First-principles data

Q: What does HSE06 + SOC give for conduction electrons in CdCON2H4Cl2 (P-1, #2)?
A: The 900 K Seebeck coefficient when doped to 1e+18 carriers per cubic centimeter is -571 μV K⁻¹, the 900 K Seebeck coefficient when doped to 1e+19 carriers per cubic centimeter is -374 μV K⁻¹, the 900 K Seebeck coefficient when doped to 1e+20 carriers per cubic centimeter is -186 μV K⁻¹ and the 900 K Seebeck coefficient when doped to 1e+21 carriers per cubic centimeter is -43 μV K⁻¹.

Task: estimate the r2SCAN+U result for farringtonite-type cobalt phosphate (600 K).
Answer: lattice contribution to the thermal conductivity along a within one grain of size 100 nm 2.2 W/(m K), phonon thermal conductivity in the b direction inside one 100 nm grain 1.5 W/(m K) and κL along c in a single 100 nm grain 2.0 W/(m K)